With r2SCAN+rVV10, we obtain for bis(cyclopentadienyl)nickel adsorbed on a full inhibitor layer of butanethiol (bound by BuSH → C4H9S* + ½ H2; 5.6 per nm²) on bare TiN(100) (1.78 nm² cell) (remark: the reference layer relaxed to a lower form) a shortest distance from the molecule's H to an inhibitor's H of 2.28 Å, a height of the precursor's Ni above the undisturbed layer's top heavy atom of 3.6 Å and a net Bader charge of the adsorbed molecule of 0.01 e.

Calculations on (cyclopentadienyl)tris(dimethylamido)hafnium adsorbed on a full inhibitor layer of octylphosphonic acid (bound by OctPO3H2 → PC8H18O3* + ½ H2; 5.7 per nm²) on bare Ru(0001) (1.57 nm² cell) with r2SCAN+rVV10 yield a shortest distance from the molecule's H to an inhibitor's H of 2.16 Å, a height of the precursor's Hf above the undisturbed layer's top heavy atom of 3.5 Å and a net Bader charge of the adsorbed molecule of 0.01 e.